Simulation summary

r2SCAN with HSE06 band edges gives B_i in alpha-B (remark: further charges may be stable) an E_ZPL (electron capture, initial charge +1) of 1.05 eV, a Franck–Condon shift for electron capture at charge +1 of 0.22 eV, a mean energy of the phonons coupled to electron capture by a center of charge +1 of 66 meV, a PL peak position for radiative electron capture by the +1 charge state of 0.83 eV and an emission linewidth at 300 K for electron capture by the +1 charge state of 0.31 eV. HSE06 gives P on W's site in 2H-WS2 in P63/mmc (remark: further charges may be stable) an E_ZPL (electron capture, initial charge 0) of 1.27 eV, a Franck–Condon shift for electron capture at charge 0 of 0.04 eV, a PL peak position for radiative electron capture by the 0 charge state of 1.23 eV and an emission linewidth at 300 K for electron capture by the 0 charge state of 0.11 eV. r2SCAN with HSE06 band edges predicts that Mg_Y in Ba2 O6 Ta1 Y1 in I4/m, tetragonal has an E_ZPL (electron capture, initial charge 0) of 4.19 eV, a Franck–Condon shift for electron capture at charge 0 of 1.26 eV, a mean energy of the phonons coupled to electron capture by a center of charge 0 of 46 meV, a lower bound on the HR factor for electron capture at charge 0 of 27.5, a configuration-coordinate crossing-point barrier for electron capture by the 0 charge state of 1.69 eV and a PL peak position for radiative electron capture by the 0 charge state of 2.92 eV. r2SCAN+rVV10 with HSE06 band edges gives N on O's site in beta-V2O5 in P21/m (site 2e at 0.44 0.25 0.32) an E_ZPL (electron capture, initial charge 0) of 1.45 eV, a Franck–Condon shift for electron capture at charge 0 of 0.78 eV, a mean energy of the phonons coupled to electron capture by a center of charge 0 of 74 meV, a lower bound on the HR factor for electron capture at charge 0 of 10.5, a configuration-coordinate crossing-point barrier for electron capture by the 0 charge state of 0.15 eV and a PL peak position for radiative electron capture by the 0 charge state of 0.67 eV. HSE06 predicts that Cr_Cu in stannite-type Cu2HgSiTe4 has an E_ZPL (electron capture, initial charge +1) of 0.65 eV and a PL peak position for radiative electron capture by the +1 charge state of 0.55 eV. r2SCAN with HSE06 band edges predicts that O_i in M'-YTaO4 in P2/c, monoclinic has an E_ZPL (hole capture, initial charge -1) of 2.86 eV. r2SCAN with HSE06 band edges predicts that O_i in Mg2 O3 Zn1 in Cmc21, orthorhombic (remark: further charges may be stable) has an E_ZPL (hole capture, initial charge -2) of 3.39 eV, a reorganisation energy λ for hole capture by a centre of charge -2 of 0.75 eV, an average vibrational quantum for hole capture by a center of charge -2 of 61 meV, a lower bound on the HR factor for hole capture at charge -2 of 12.3, a classical barrier ΔEb for non-radiative hole capture in the -2 charge state of 2.33 eV and a luminescence band maximum for radiative capture of a hole by the defect with charge -2 of 2.64 eV. r2SCAN with HSE06 band edges gives a vanadium substitutional on Ga in Ga1 La1 O5 Sr2 in Fmmm, orthorhombic an E_ZPL (hole capture, initial charge +1) of 2.52 eV, a reorganisation energy λ for hole capture by a centre of charge +1 of 1.15 eV, an average vibrational quantum for hole capture by a center of charge +1 of 74 meV, a lower bound on the HR factor for hole capture at charge +1 of 15.7, a classical barrier ΔEb for non-radiative hole capture in the +1 charge state of 0.40 eV and a luminescence band maximum for radiative capture of a hole by the defect with charge +1 of 1.36 eV. r2SCAN with HSE06 band edges predicts that W on Nb's site in fergusonite YNbO4 in C2/c has an E_ZPL (hole capture, initial charge 0) of 4.09 eV. r2SCAN with HSE06 band edges gives V on Zr's site in ZnZrNb2O8 in P2 an E_ZPL (hole capture, initial charge 0) of 2.44 eV, a reorganisation energy λ for hole capture by a centre of charge 0 of 0.80 eV, an average vibrational quantum for hole capture by a center of charge 0 of 78 meV, a lower bound on the HR factor for hole capture at charge 0 of 10.3, a classical barrier ΔEb for non-radiative hole capture in the 0 charge state of 0.83 eV and a luminescence band maximum for radiative capture of a hole by the defect with charge 0 of 1.63 eV. r2SCAN with HSE06 band edges gives Nb_Zr in α-ZrW2O8 an E_ZPL (hole capture, initial charge 0) of 3.89 eV. DD-RSH-CAM gives H_i in zircon-type ScVO4 in I41/amd, tetragonal (remark: further charges may be stable) an E_ZPL (hole capture, initial charge 0) of 3.40 eV, a reorganisation energy λ for hole capture by a centre of charge 0 of 1.51 eV and a lower bound on the HR factor for hole capture at charge 0 of 17.3. r2SCAN with HSE06 band edges gives Zr on La's site in LaYZn2As2O2 in P4mm (remark: further charges may be stable) an E_ZPL (hole capture, initial charge 0) of 1.34 eV, a reorganisation energy λ for hole capture by a centre of charge 0 of 0.31 eV, an average vibrational quantum for hole capture by a center of charge 0 of 51 meV, a luminescence band maximum for radiative capture of a hole by the defect with charge 0 of 1.03 eV and a free-to-bound emission linewidth at 300 K (hole capture in charge state 0) of 0.34 eV. r2SCAN with HSE06 band edges gives Al_N in rocksalt AlN (remark: further charges may be stable) an E_ZPL (electron capture, initial charge +2) of 3.08 eV, a Franck–Condon shift for electron capture at charge +2 of 0.95 eV, a mean energy of the phonons coupled to electron capture by a center of charge +2 of 76 meV, a lower bound on the HR factor for electron capture at charge +2 of 12.5, a configuration-coordinate crossing-point barrier for electron capture by the +2 charge state of 1.20 eV and a PL peak position for radiative electron capture by the +2 charge state of 2.13 eV. r2SCAN with HSE06 band edges gives Sr_i in Ba2 O6 Se1 Sr1 in Fm-3m, cubic (remark: further charges may be stable) an E_ZPL (electron capture, initial charge +1) of 2.36 eV. r2SCAN with HSE06 band edges predicts that Fe_Hf in Hf3 O8 Sr2 in C2/m, monoclinic (site 4h at 0 0.26 0.5) has an E_ZPL (electron capture, initial charge 0) of 3.93 eV, a Franck–Condon shift for electron capture at charge 0 of 1.27 eV, a mean energy of the phonons coupled to electron capture by a center of charge 0 of 70 meV, a PL peak position for radiative electron capture by the 0 charge state of 2.66 eV and an emission linewidth at 300 K for electron capture by the 0 charge state of 0.75 eV. r2SCAN with HSE06 band edges predicts that Cu_i in smithsonite (ZnCO3) has an E_ZPL (electron capture, initial charge +2) of 4.57 eV, a Franck–Condon shift for electron capture at charge +2 of 1.25 eV, a mean energy of the phonons coupled to electron capture by a center of charge +2 of 73 meV, a PL peak position for radiative electron capture by the +2 charge state of 3.32 eV and an emission linewidth at 300 K for electron capture by the +2 charge state of 0.75 eV. HSE06 gives Bi on Mo's site in 2H-MoS2 in P63/mmc (remark: further charges may be stable) an E_ZPL (electron capture, initial charge 0) of 1.05 eV, a Franck–Condon shift for electron capture at charge 0 of 0.03 eV, a PL peak position for radiative electron capture by the 0 charge state of 1.03 eV and an emission linewidth at 300 K for electron capture by the 0 charge state of 0.09 eV. r2SCAN with HSE06 band edges predicts that W_In in Cu1 In1 O8 W2 in C2/c, monoclinic has an E_ZPL (electron capture, initial charge +2) of 0.97 eV, a Franck–Condon shift for electron capture at charge +2 of 0.33 eV, a mean energy of the phonons coupled to electron capture by a center of charge +2 of 64 meV, a PL peak position for radiative electron capture by the +2 charge state of 0.63 eV and an emission linewidth at 300 K for electron capture by the +2 charge state of 0.38 eV. r2SCAN with HSE06 band edges gives Co_Ca in lime (CaO) an E_ZPL (electron capture, initial charge +1) of 3.56 eV, a Franck–Condon shift for electron capture at charge +1 of 1.27 eV, a mean energy of the phonons coupled to electron capture by a center of charge +1 of 56 meV, a lower bound on the HR factor for electron capture at charge +1 of 22.5, a configuration-coordinate crossing-point barrier for electron capture by the +1 charge state of 1.04 eV and a PL peak position for radiative electron capture by the +1 charge state of 2.29 eV. HSE06 predicts that Cr on Ge's site in diamond-cubic Ge in Fd-3m (remark: further charges may be stable) has an E_ZPL (electron capture, initial charge 0) of 0.50 eV, a Franck–Condon shift for electron capture at charge 0 of 0.13 eV, a mean energy of the phonons coupled to electron capture by a center of charge 0 of 20 meV, a PL peak position for radiative electron capture by the 0 charge state of 0.37 eV and an emission linewidth at 300 K for electron capture by the 0 charge state of 0.20 eV. r2SCAN with HSE06 band edges gives Cu_Mg in Cu1 Mg1 O4 V1 in Cmcm, orthorhombic an E_ZPL (hole capture, initial charge -1) of 1.34 eV. r2SCAN with HSE06 band edges gives V_Ge in Ca1 Ge4 O9 in C2, monoclinic (site 4c at 0.22 0.29 0.32) (remark: further charges may be stable) an E_ZPL (hole capture, initial charge -1) of 2.84 eV, a reorganisation energy λ for hole capture by a centre of charge -1 of 1.84 eV, an average vibrational quantum for hole capture by a center of charge -1 of 39 meV, a lower bound on the HR factor for hole capture at charge -1 of 47.5, a classical barrier ΔEb for non-radiative hole capture in the -1 charge state of 0.14 eV and a luminescence band maximum for radiative capture of a hole by the defect with charge -1 of 1.00 eV. r2SCAN with HSE06 band edges predicts that Ti_V in O11 Se2 V2 in C2/c, monoclinic has an E_ZPL (electron capture, initial charge 0) of 1.94 eV.